First-principles data

crystal	space group	system	functional	remark	result
tetragonal RuRh4Al5	P4/mmm	(110) surface plane, 8.4 Å thick	LDA	-	near-Fermi-level density of states (DOS, window half-width ≈ 0.2 eV) 0.547 states/eV per atom
tetragonal TaAu2Cu	P4/mmm	-	HSE06	-	near-Fermi-level density of states (DOS, window half-width ≈ 0.2 eV) 0.414 states/eV per atom; average Fermi velocity 7.806 10⁵ m/s
monoclinic silver nickelate	C2/m	(100) surface plane, 10.4 Å thick	PBEsol	-	near-Fermi-level density of states (DOS, window half-width ≈ 0.2 eV) 0.513 states/eV per atom; spin polarisation in the vicinity of the Fermi level 14.29 %; largest on-site spin moment 0.533 μ_B
cubic DyAl	Pm-3m	(110) surface plane, 5.0 Å thick	PBEsol	doubtful	near-Fermi-level density of states (DOS, window half-width ≈ 0.2 eV) 3.800 states/eV per atom
hexagonal ThPtIn	P-62m	(10-10) surface plane, 6.5 Å thick	N12	-	near-Fermi-level density of states (DOS, window half-width ≈ 0.2 eV) 1.217 states/eV per atom
rhombohedral Mn2Fe5Co	R3m	-	r2SCAN	-	near-Fermi-level density of states (DOS, window half-width ≈ 0.2 eV) 1.482 states/eV per atom; VRH shear modulus G 171.1 GPa; E_Hill 433.9 GPa; elastic modulus C11 596.7 GPa; elastic modulus C12 198.8 GPa; elastic modulus C13 139.9 GPa
Sr6AlSb2	P-62m	-	optPBE-vdW	-	near-Fermi-level density of states (DOS, window half-width ≈ 0.2 eV) 0.840 states/eV per atom
Ba5O4	I4/m	-	PBEsol	-	near-Fermi-level density of states (DOS, window half-width ≈ 0.2 eV) 0.338 states/eV per atom; VRH shear modulus G 28.95 GPa; E_Hill 72.81 GPa; elastic modulus C11 86.01 GPa; elastic modulus C12 28.50 GPa; elastic modulus C13 32.19 GPa
Ta5Cr	Cmmm	-	HSE06	-	near-Fermi-level density of states (DOS, window half-width ≈ 0.2 eV) 0.923 states/eV per atom
orthorhombic W2B3	Imm2	(100) surface plane, 6.1 Å thick	HSE06	-	near-Fermi-level density of states (DOS, window half-width ≈ 0.2 eV) 0.180 states/eV per atom
cubic NbFeIrAl	F-43m	(110) surface plane, 4.3 Å thick	HSE06	-	near-Fermi-level density of states (DOS, window half-width ≈ 0.2 eV) 0.334 states/eV per atom; spin polarisation in the vicinity of the Fermi level 14.38 %; largest on-site spin moment 2.887 μ_B
orthorhombic Co2PtCu2	Immm	(110) surface plane, 6.3 Å thick	HSE06	doubtful: the cells may be in different spin or electronic states, so their differences needn't come from the stated change	near-Fermi-level density of states (DOS, window half-width ≈ 0.2 eV) 0.336 states/eV per atom; spin polarisation in the vicinity of the Fermi level -24.37 %; largest on-site spin moment 2.251 μ_B
cubic MgCu2In	Fm-3m	(110) surface plane, 6.6 Å thick	PBEsol	doubtful	near-Fermi-level density of states (DOS, window half-width ≈ 0.2 eV) 0.413 states/eV per atom
triclinic Mg5Rh4Ga2	P-1	(001) surface plane, 14.9 Å thick	HSE06	-	near-Fermi-level density of states (DOS, window half-width ≈ 0.2 eV) 0.287 states/eV per atom
rhombohedral Ni2AuSn4	R-3m	(10-11) surface plane, 7.2 Å thick	SG4	-	near-Fermi-level density of states (DOS, window half-width ≈ 0.2 eV) 0.434 states/eV per atom
LaPtAuSi2	-	(100) film, about 11 Å thick (on the ordered crystal's own axes), with Zn for the outermost Au	r2SCAN	-	near-Fermi-level density of states (DOS, window half-width ≈ 0.2 eV) 0.420 states/eV per atom
tetragonal Si4C	I4_1/amd	(110) surface plane, 9.9 Å thick	r2SCAN+D3(BJ)-ATM	-	near-Fermi-level density of states (DOS, window half-width ≈ 0.2 eV) 0.199 states/eV per atom
hexagonal Ta2CN	P-6m2	-	r2SCAN+rVV10	-	near-Fermi-level density of states (DOS, window half-width ≈ 0.2 eV) 0.499 states/eV per atom; average Fermi velocity 4.011 10⁵ m/s
tetragonal Ti3CuZn2	P4/mmm	(110) surface plane, 5.9 Å thick	HSE03	-	near-Fermi-level density of states (DOS, window half-width ≈ 0.2 eV) 0.950 states/eV per atom
tetragonal Ti5GeSb2	I4/mcm	(101) surface plane, 4.6 Å thick	LDA	-	near-Fermi-level density of states (DOS, window half-width ≈ 0.2 eV) 1.356 states/eV per atom
tetragonal VSiSb	P4/nmm	-	PBEsol	-	near-Fermi-level density of states (DOS, window half-width ≈ 0.2 eV) 0.247 states/eV per atom; VRH shear modulus G 115.3 GPa; E_Hill 272.2 GPa; elastic modulus C11 273.6 GPa; elastic modulus C12 95.60 GPa; elastic modulus C13 69.31 GPa
hexagonal Y3AuAl3Si2	P-62m	-	LDA	-	near-Fermi-level density of states (DOS, window half-width ≈ 0.2 eV) 0.515 states/eV per atom
Mo3Ru2Ni	P-6m2	-	HSE06	-	near-Fermi-level density of states (DOS, window half-width ≈ 0.2 eV) 0.609 states/eV per atom
orthorhombic Ti3Sn	-	(010) surface plane, 5.2 Å thick	rev-vdW-DF2	-	near-Fermi-level density of states (DOS, window half-width ≈ 0.2 eV) 1.910 states/eV per atom